DFT results

Al (Fm-3m), Ga on Al's site at the intrinsic stacking fault on (111) | r²SCAN (VASP) (remark: this method missed its lab check) | change in fault energy per 1% of sites, estimated for a dilute random solid solution: -1.5 mJ/m²
the gas-phase dissociation SiH2(CO) → SiH2 + CO | CCSD(T)//ωB97X-D3(BJ) (remark: not checked against measurements) | BDE at 0 K: 0.92 eV
amorphous multicomponent oxide with In, Ga and Zn cations in a mole ratio of 2:3:1, Ga atom (bonded to 5 O; 3.50 Å from the defect) at an O vacancy (charge +2; the missing O was bonded to 2 Ga and 1 Zn; nearest metals Zn at 1.6 Å, Ga at 2.4 Å, Ga at 2.7 Å, Zn at 3.5 Å and Ga at 3.5 Å) | DFT (r2SCAN) (remark: not checked against measurements; a learned potential made the glass; without the cell's charged background, about 0.2 eV higher per unit of positive charge; with the core hole its sign may differ) | initial-state Ga 1s core-level binding energy shift relative to the Ga average in the defect-free film: 0.09 eV | defect-induced initial-state shift in the Ga 1s binding energy of the same atom: 0.10 eV
InGaZnO4 (P2/m), pair made of an O self-interstitial and an Al atom occupying a Zn lattice site (O_i–Al_Zn), Ga and Zn ordered in rows, charge -1, on the O site with 2 Ga at 1.89 to 1.90 Å and 2 Zn at 1.99 to 2.34 Å, atom: Zn with 6 O at 2.00 to 2.23 Å, 2.0 Å from the defect | PBEsol ΔSCF on r²SCAN geometries (remark: such values missed their lab check, which had only other elements) | binding-energy shift of the Zn 2p photoemission peak from its position in the defect-free material: -0.66 eV
the reactant complex of the gas-phase protolysis ZnCl2 + CH3OH → Zn(CH3O)Cl + HCl, singlet | r²SCAN-D4//ωB97X-D3(BJ) (remark: not checked against measurements) | enthalpy change from the free reactants at 298 K: -74.4 kJ mol⁻¹
gas-phase reaction SbMe3 → SbMe2 + Me | ωB97M-V//PBE0-D3(BJ) | enthalpy of bond dissociation at 298 K: 249.1 kJ mol⁻¹ | Gibbs free energy of reaction at 298 K and 1 bar: 201 kJ mol⁻¹ | Gibbs free energy of reaction at 500 K and 1 bar: 168 kJ mol⁻¹ | Gibbs free energy of reaction at 700 K and 1 bar: 136 kJ mol⁻¹
gas-phase dissociation GeMeI3⁻ → GeI3⁻ + CH3 | ωB97M-V//ωB97X-D3(BJ) (remark: not checked against measurements) | 0 K dissociation energy: 1.16 eV
bare Cu(111) surface, tetrakis(dimethylamido)hafnium adsorbed on a full inhibitor layer of acetylacetone (enol) (bound by Hacac → C5H7O2* + ½ H2; 2.7 per nm²), less one molecule per cell,, surface cell area 1.48 nm² | r²SCAN+rVV10 (remark: the inhibitors move aside, over an unknown barrier) | d(N_ads–Cu_surf), shortest: 2.09 angstrom | d(Hf_ads–Cu_surf), shortest: 2.81 angstrom | precursor Hf height relative to the top of the undisturbed layer (highest heavy atom): -0.9 angstrom | net Bader charge on the adsorbed molecule: 0.06 e
two H trapped at one O vacancy in amorphous In2O3 | hybrid DFT (HSE06) (remark: a learned potential made the glass; not checked against measurements; in r2SCAN it would probably ionise first at some sites) | std. dev. over sites of the min. single-hop barrier height, 2 H on metals → H on metal + OH, q = 0: 0.20 eV | lowest single-hop barrier, standard deviation over sites (q = 0, H moves among the metals): 0.46 eV
amorphous-state HfF4, reaction HfBr2* + F* + SiBr4(g) → HfBr3* + SiFBr3(g) at a top Hf atom (originally bonded to 6 F), 1.39 nm² supercell | HSE06-D3(BJ)//r²SCAN+rVV10 (remark: not checked against measurements; a state may be metastable; one site of one small amorphous model) | energy change on ligand uptake: -0.11 eV
tetragonal (P42/nmc) ZrO2 with Gd on 6.25% of the cation sites and compensating vacancies on 1.56% of the O sites, clamped to the polar phase's (111) plane at -2% biaxial strain, in its own lowest orientation, one quasi-random Zr30Gd2O63 cell | DFT-PBEsol (remark: not checked against measurements) | smallest pseudocubic lattice constant: 5.073 angstrom | intermediate pseudocubic lattice constant: 5.084 angstrom | long-axis lattice parameter of the pseudocubic cell: 5.181 angstrom
formation of IrH3(CO)3 from IrH(CO)3 and H2 by gas-phase oxidative addition | ωB97M-V//ωB97X-D3(BJ) (remark: this method missed its lab check on activation energies) | H(TS) − H(separated reactants) at 298 K on the singlet (S = 0) surface: 2.1 kJ mol⁻¹
gaseous InH(OH)2, name: hydridodihydroxoindium | binary-encounter-Bethe (BEB) theory on Hartree-Fock orbitals with an ωB97M-V threshold (remark: not checked against measurements) | total electron ionization cross section at 12 eV: 0.0989 Å² | total electron ionization cross section at 15 eV: 0.743 Å² | total electron ionization cross section at 20 eV: 2.24 Å² | total electron ionization cross section at 30 eV: 4.46 Å² | total electron ionization cross section at 50 eV: 6.78 Å² | total electron ionization cross section at 70 eV: 7.59 Å²
gaseous NHF⁻, triplet, in loosely held pieces, anion of: fluorohydridonitrogen | r²SCAN-D4//ωB97X-D3(BJ) | ΔE(triplet → singlet) excluding zero-point energy: 0.42 eV
free-standing h-BN monolayer with one six-membered ring removed, plus one Bi adatom, where the atom settles on the sheet | r²SCAN+rVV10 | q_Bader(Bi): 0.62 e | Hirshfeld spin population of Bi, N↑ − N↓: 0.82 μB | total spin moment of the cell: 1 μB | shortest Bi-N distance: 2.17 angstrom
amorphous multicomponent oxide with In, Ga and Zn cations in a mole ratio of 3:1:1, O atom (bonded to 4 In; 3.93 Å from the defect) at an O vacancy (charge +2; the missing O was bonded to 1 In and 2 Ga; nearest metals Ga at 2.0 Å, In at 2.1 Å, Ga at 2.3 Å, Zn at 2.7 Å and In at 3.4 Å) | LAK on r²SCAN geometries (remark: such values missed their lab check; a learned potential made the glass) | oxygen-17 quadrupolar coupling C_Q: -1.80 MHz
(0001) face of wurtzite-structure ZnO after hydroxylation, carrying 5.6 OH bridges per nm², surface Zn atom (bonded to 5 O; 1.2 Å below the adsorbate-free surface's top heavy atom; one of 2 alike) beside reacted EtSH (split into C2H5S (on Zn) and H (on O)), coverage 0.92 × 10¹⁴ cm⁻² | r²SCAN ΔSCF on r²SCAN+rVV10 geometries (remark: its lab check passed, but had no case like this; the slab has an unscreened polarization field; the slab's own field lowers the top's lines by roughly 0.2 eV against the substrate's; other products may be lower) | Zn 2p3/2 binding energy shift relative to the substrate peak: 0.19 eV | initial-state contribution to the Zn 2p3/2 core-level shift relative to the substrate peak: -0.17 eV
Ru(CF3C(O)CC(CF3)O) adsorbed on Ru(0001) | rev-vdW-DF2 | shortest Ru(adsorbate)–Ru(surface) bond length: 2.31 angstrom | shortest C–Ru bond length between adsorbate and surface: 2.08 angstrom | shortest O–Ru bond length between adsorbate and surface: 2.00 angstrom | r(Ru–O) within the adsorbate: 1.91 angstrom | longest O–C bond in the adsorbed species: 1.38 angstrom | maximum C-C bond length within the adsorbate: 1.54 angstrom
rock-salt-structured MgO with Mg-site Be substitution (6 in 16 f.u.), stress-free P1 cell, most stable ordering found, pseudocubic frame with a ≤ b ≤ c | PBEsol on r²SCAN+rVV10 geometries (remark: not checked against measurements; the rock-salt cell is probably only metastable; the rock-salt cell is far from its ideal form) | average BEC of O along a: -1.83 e | average Z*_bb(O): -1.83 e | Born effective charge along c averaged over all O ions: -1.95 e
one Li atom on free-standing pristine monolayer 1H-WSe2, at 4% biaxial tension | RPBE on r²SCAN+rVV10 geometries (remark: not checked against measurements) | cross-layer diffusion barrier starting at the landing site: 2.46 eV
amorphous indium gallium oxide with an atomic In:Ga ratio of 3:1, In atom (bonded to 5 O at 2.06 to 2.24 Å), no defects, quench #2 | DFT (r2SCAN) (remark: such values missed their lab check, which had only other elements; a learned potential made the glass) | ¹¹⁵In quadrupolar coupling constant C_Q: -145 MHz | asymmetry η_Q of the quadrupole coupling tensor: 0.64
4H-SiC, pair made of a vacancy on the Si sublattice and a C-on-Si antisite (VSi–CSi), 4H polytype, charge -3, spin 1/2, on the hexagonal site of Si and the quasi-cubic site of Si, about Cs symmetry, nucleus: C with 3 Si at 1.77 to 1.78 Å, 3.42 Å from the atom with the most spin, mean of 2 alike | r²SCAN on HSE06 geometries (remark: in a test radical the isotropic part was over 25% off the all-electron value) | ¹³C isotropic hyperfine parameter a_iso: 11.6 MHz | ¹³C anisotropic hyperfine parameter b (A∥ = a + 2b): 3.54 MHz
breakdown of RhCl(CO)2 already adsorbed on rhodium (211) into RhCl(CO)* and CO* | harmonic transition-state theory on r²SCAN+rVV10//rev-vdW-DF2 (remark: the same calculation in rev-vdW-DF2 missed its lab check on barriers; it probably has a faster way to split; the slab's lower magnetic state isn't used) | 200 °C forward rate constant, log10(k/s⁻¹): 12.1 | 300 °C forward rate constant, log10(k/s⁻¹): 12.2 | 400 °C forward rate constant, log10(k/s⁻¹): 12.3 | log10 k_b (s⁻¹ per site, unit coverages) at 300 °C: 7.9 | log10 of the fraction of gas-phase collisions with the surface that lead to reaction at 300 °C: 0.0
hexagonal GeO2, N atom occupying an O lattice site (NO), charge +1, spin 1, about C1 symmetry, nucleus: Ge with 3 O at 1.71 to 1.73 Å and 1 N at 1.93 Å, 1.93 Å from the atom with the most spin | PBEsol on HSE06 geometries (remark: a lower, rearranged state exists; the isotropic part lacks core polarization) | ⁷³Ge isotropic HF parameter a: 9.19 MHz | ⁷³Ge anisotropic hf coupling A_aniso (A∥ = A_iso + 2A_aniso): 0.28 MHz
GaAs (F-43m), interstitial H at the core of the 90° Shockley partial dislocation with Ga core atoms, Burgers vector 1/6⟨112⟩, line along ⟨110⟩, glide plane (111), core structure: glide set, with the double-period reconstruction, one defect per 16.0 Å of line | DFT (r2SCAN) (remark: not checked against measurements) | (+1/-1) transition level above the bulk valence band maximum for the defect in bulk material: 0.70 eV
amorphous multicomponent oxide with In, Ga and Zn cations in a mole ratio of 1:3:6, Ga atom (neighbours O at 1.85, 1.91 and 1.91 Å; H at 1.60 Å; nearest metal Zn at 2.84 Å; 1.6 Å from the defect) at an O vacancy holding one H (charge +1; as H on metal; the missing O was bonded to 1 Ga and 3 Zn; nearest metals Ga at 1.7 Å, Zn at 2.1 Å, Zn at 2.4 Å, Zn at 2.8 Å and Zn at 3.3 Å) | DFT (r2SCAN) (remark: not checked against measurements; a learned potential made the glass; without the cell's charged background, about 0.2 eV higher per unit of positive charge; with the core hole its sign may differ) | initial-state Ga 1s core-level binding energy shift relative to the Ga average in the defect-free film: 0.61 eV | defect-induced initial-state shift in the Ga 1s binding energy of the same atom: 0.30 eV
the reaction HBr* → Br* + H* on Mo(110) precovered with 3.6 Br per nm², 1.12 nm² cell | rev-vdW-DF2 (remark: the saddle is mainly another motion than the bond's breaking) | bromine-hydrogen distance in the activated complex (bond being broken): 1.52 angstrom | imaginary frequency of the transition state (magnitude, rigid slab): 260 cm-1 | q_Bader(ads) at the TS: -0.08 e | ZPE difference between transition state and initial state: -0.03 eV
Pu2C3-type Y2C3, geometry optimized at the r²SCAN level | hybrid DFT (HSE06) | ρ₀λ product (constant mean free path approximation): 74.0 ×10⁻¹⁶ Ω m²
initially bare α-Al2O3(0001), after adsorbing 10.2 HBr per nm², reaction HBr(g) → HBr(surface, split or whole), 1.37 nm² cell | r²SCAN+rVV10 (remark: not checked against measurements; a rebuilt layer, which a real surface needn't reach) | ΔE_r averaged over coverage from 0 to this value: -0.77 eV | mean energy of reaction for raising the coverage from 7.3 per nm² to this value: 1.15 eV
the gas-phase reaction Ti(C5Me5)H(OMe)2 → Ti(C5Me5)(OMe) + MeOH | transition-state theory on ωB97M-V//PBE0-D3(BJ) (remark: not checked against measurements; the saddle lies below the separated products; the program warned about an electronic state; the products need a change of spin) | decadic logarithm of k∞ in s⁻¹ at a temperature of 200 °C: -11.5 | decadic logarithm of k∞ in s⁻¹ at a temperature of 300 °C: -7.1 | decadic logarithm of k∞ in s⁻¹ at a temperature of 400 °C: -4.0
Br2 adsorbed on bare Co(0001), coverage 1.19 per nm², reacted: split into 2 × Br (on Co), 1 Br-Br bond opened | r²SCAN+rVV10 | shortest bond from adsorbate Br to surface Co: 2.46 angstrom
the gas-phase insertion MoO2I2 + SiH2 → MoO2(SiH2I)I | ωB97X-D3(BJ) (remark: a species has a lower, rearranged form; the bond is only partly broken in the product) | reaction entropy change ΔS at 298 K and a pressure of 1 bar: -158.1 J/(mol K) | reaction zero-point energy change ΔE_ZPE: 14.9 kJ mol⁻¹